Simulation summary

r²SCAN on r²SCAN+rVV10 geometries predicts that an F atom (bonded to C; one of 7 alike) of intact adsorbed octafluorocyclobutane on hydroxylated monoclinic ZrO$_2$($\bar{1}$11) surface (4.5 bridging OH/nm²) (adsorption density 0.75 nm⁻²) has a ground-state QTAIM charge of F of -0.65 e, a final-state Bader charge of F, including the core-hole charge of 0.08 e, a change in adsorbate Bader electron population from the ground state to the core-hole state (overestimates electron transfer) of 0.06 and a CLS_max − CLS_min for F 1s over like atoms (initial state) of 0.26 eV.
r²SCAN on r²SCAN+rVV10 geometries predicts that an F atom (bonded to Si of the surface) of reacted SF4 (split into CH3F3S (with CH3 from the slab, with no bond to the surface) and F (on Si)) on α-cristobalite SiO$_2$(101) with OSiMe3 and OH coverages of 2.4 and 2.4 nm⁻² (adsorption density 0.61 nm⁻²) (remark: one of several forms of this termination; other products may be lower) has a ground-state QTAIM charge of F of -0.86 e, a final-state Bader charge of F, including the core-hole charge of -0.04 e and a change in adsorbate Bader electron population from the ground state to the core-hole state (overestimates electron transfer) of 0.15.
DFT (r2SCAN) predicts that interstitial F (F$_{\mathrm{i}}$) in Zr (P6$_3$/mmc) (most stable position, F coordination: 6 Zr) has a F Bader charge of -0.91 e and a volume of the F atom's Bader basin of 9.4 Å^3.
r²SCAN on r²SCAN+rVV10 geometries gives an F atom (bonded to Hf) of intact adsorbed HfF4 on hydroxylated anatase TiO2(001), with 4.7 terminal OH per nm² (coverage 0.78 per nm²) (remark: the real surface's full reconstruction is left out) a ground-state QTAIM charge of F of -0.68 e, a final-state Bader charge of F, including the core-hole charge of 0.06 e and a change in adsorbate Bader electron population from the ground state to the core-hole state (overestimates electron transfer) of 0.31.
r²SCAN on r²SCAN+rVV10 geometries predicts that an F atom (bonded to La of the surface; accepting 3 H bonds from O) of reacted XeF2 (split into Xe (with no bond to the surface) and 2 × F (on La)) on hydroxylated (0001) slab of hexagonal La$_2$O$_3$ (OH coverage: 10.0 nm⁻²) (adsorption density 0.83 nm⁻²) (remark: one of several forms of this termination; the surface is metastable, as it has a lower form; other products may be lower; a little less sure, as it converged slowly) has a final-state Bader charge of F, including the core-hole charge of -0.03 e and a change in adsorbate Bader electron population from the ground state to the core-hole state (overestimates electron transfer) of 0.20.
DFT (r2SCAN) predicts that the Zr-F pair (Zr$_{\mathrm{Hf}}$–F$_{\mathrm{O}}$) in monoclinic HfO$_2$ (charge +1, on the O site with 3 Hf at 2.04 to 2.14 Å, atom: F with 2 Hf at 2.15 to 2.18 Å, 1 Zr at 2.30 Å and 6 O at 2.50 to 2.78 Å, part of the defect) has a F Bader charge q (ground state) of -0.79 e.
r²SCAN on r²SCAN+rVV10 geometries gives an F atom (in F4Mo; bonded to Mo, and to Al of the surface; one of 3 alike) of reacted MoF6 (split into F4Mo (on Al) and 2 × F (on Al)) on bare Al(111) (coverage 0.91 per nm²) (remark: other products may be lower) a ground-state QTAIM charge of F of -0.84 e, a final-state Bader charge of F, including the core-hole charge of -0.10 e, a change in adsorbate Bader electron population from the ground state to the core-hole state (overestimates electron transfer) of 0.58 and a CLS_max − CLS_min for F 1s over like atoms (initial state) of 0.11 eV.
DFT (r2SCAN) gives one additional F atom incorporated in an amorphous Cu$_{50}$Ta$_{50}$ matrix (in one cell, at the highest saddle of the easiest endless path, with nearby atoms Cu 2.04, Ta 2.07, Ta 2.17, Cu 2.25 Å away) (remark: a learned potential made the glass) a q$_{Bader}$(F) of -0.81 e, an approximate partial molar volume of fluorine (per atom) of 11.8 Å^3 and a largest shift in a host atom's position (one copper atom) of 1.07 Å.
r²SCAN on r²SCAN+rVV10 geometries gives an F atom (in F4Mo; bonded to Mo; F-Mo 1.83 Å; one of 2 alike) of reacted MoF6 (split into F3Mo (on N) and 3 × F (on Si)) on bare β-Si3N4(0001) (coverage 0.67 per nm²) (remark: the surface is metastable, as it has a lower form; other products may be lower) a ground-state QTAIM charge of F of -0.55 e and a CLS_max − CLS_min for F 1s over like atoms (initial state) of 0.10 eV.
r²SCAN on r²SCAN+rVV10 geometries gives an F atom (bonded to Al of the surface) of reacted F2 (split into 2 × F (on Al)) on clean (10$\bar{1}$0)-oriented AlN surface (adsorption density 1.08 nm⁻²) (remark: other products may be lower) a ground-state QTAIM charge of F of -0.87 e, a final-state Bader charge of F, including the core-hole charge of -0.01 e and a change in adsorbate Bader electron population from the ground state to the core-hole state (overestimates electron transfer) of 0.15.
DFT (r2SCAN) gives interstitial F in Mo2C (Pbcn) (another low site, F next to 6 Mo and 5 C, 1.87 Å from the nearest ideal Mo site) a F Bader charge of -0.83 e and a volume of the F atom's Bader basin of 8.0 Å^3.
r²SCAN on r²SCAN+rVV10 geometries predicts that an F atom (in F4Mo; bonded to Mo, and to Ga of the surface; F-Mo 1.99 Å, F-surface Ga 1.94 Å) of reacted MoF6 (split into F4Mo (on Ga and O) and 2 × F (on Ga)) on clean β-Ga$_2$O$_3$(010) surface (adsorption density 0.73 nm⁻²) (remark: the surface is metastable, as it has a lower form; other products may be lower; less sure, as electrons probably drifted into a level that the hole pulls down) has a final-state Bader charge of F, including the core-hole charge of -0.01 e and a change in adsorbate Bader electron population from the ground state to the core-hole state (overestimates electron transfer) of 0.35.